{"formula": "VPt6Sb", "sg": "P4/mmm", "xc": "DFT (r2SCAN)", "Sb quadrupolar coupling constant CQ (absolute value) [MHz]": 16.2, "highest Sb NQR frequency [MHz]": 4.87}
{"formula": "CsCl-type SmRh", "xc": "DFT (r2SCAN)", "elastic constant C11 [GPa]": 135, "elastic constant C12 [GPa]": 97.0, "elastic constant C44 [GPa]": 27.1}
{"formula": "2H-tantalum ditelluride", "sg": "P63/mmc", "xc": "r²SCAN+rVV10", "electron occupation of the 5d subshell per tantalum atom": 4.0, "centre of gravity of the occupied Ta 5d states with respect to the Fermi energy [eV]": -2.44, "electron occupation of the 5s subshell per tellurium atom": 1.8, "centre of gravity of the occupied Te 5s states with respect to the Fermi energy [eV]": -11.26, "electron occupation of the 5p subshell per tellurium atom": 4.2, "centre of gravity of the occupied Te 5p states with respect to the Fermi energy [eV]": -2.91}
{"formula": "tetragonal Li2YPuF8", "sg": "I-4", "xc": "r²SCAN shifted to the HSE06 gap", "n⊥c (λ = 589 nm)": 1.50, "index of refraction along c at a wavelength of 589 nm": 1.52}
{"formula": "tetragonal LaFe2PaO8", "sg": "I-4m2", "xc": "r²SCAN+U", "calculated Eg (direct) [eV]": 0.92, "calculated band gap in the presence of spin-orbit coupling [eV]": 0.61}
{"formula": "monoclinic Rb2NpI4Cl2", "sg": "C2/m", "xc": "r²SCAN+rVV10", "formation energy per atom [eV atom⁻¹]": -1.7}
{"formula": "cubic Li3(NH3)12AsSe4", "sg": "I-43m", "xc": "r²SCAN + spin-orbit coupling", "energy separation between the VBM and the split-off band [eV]": 0.19, "valence-band spin splitting Δv [meV]": 0.00, "spin splitting of the conduction band [meV]": 0.00}
{"formula": "monoclinic MgPdZnGa2", "sg": "P21/m", "xc": "DFT (r2SCAN)", "resistivity–mean free path product along the worst axis [×10⁻¹⁶ Ω m²]": 35.9}
{"formula": "tetragonal Cs2CaBr4", "sg": "I4/mmm", "xc": "r²SCAN+rVV10", "formation energy per atom [eV atom⁻¹]": -2.2}
{"formula": "NaPuAsO", "sg": "P4/nmm", "xc": "DFT (r2SCAN)", "net magnetic moment μ [μB per atom]": 1.0}
{"formula": "rhombohedral Cs3Tl3CdCl8", "sg": "R-3m", "xc": "r²SCAN+rVV10", "formation energy per atom [eV atom⁻¹]": -1.7}
{"formula": "orthorhombic Sc7Sn3C2", "sg": "Cmmm", "xc": "DFT (r2SCAN)", "interband ε2 at 3 eV": 15, "interband ε2 at 5 eV": 9.5}
{"formula": "orthorhombic K2CaH3F", "sg": "Immm", "xc": "r²SCAN + spin-orbit coupling", "valence-band spin splitting Δv [meV]": 0.00, "linear spin-splitting coefficient for holes [eV Å]": 0.00, "spin splitting of the conduction band [meV]": 0.00, "spin-splitting parameter α of the conduction band [eV Å]": 0.00}
{"formula": "Co4B6O13", "sg": "I-43m", "xc": "r²SCAN+U", "site-averaged Co spin moment (incl. induced contributions) [μ_B]": 3}
{"formula": "orthorhombic Mg2PdCuGe2", "sg": "Ibam", "xc": "DFT (r2SCAN)", "Pd 4d partial density of states at the Fermi level per eV per Pd atom": 0.36, "Cu 3d partial density of states at the Fermi level per eV per Cu atom": 0.13, "Ge 4s partial density of states at the Fermi level per eV per Ge atom": 0.039, "Ge 4p partial density of states at the Fermi level per eV per Ge atom": 0.66}
{"formula": "Na2In2B2P4O16(OH)2", "sg": "P21/c", "xc": "hybrid DFT (HSE06)", "calculated Eg (direct) [eV]": 6.38, "calculated band gap in the presence of spin-orbit coupling [eV]": 6.38}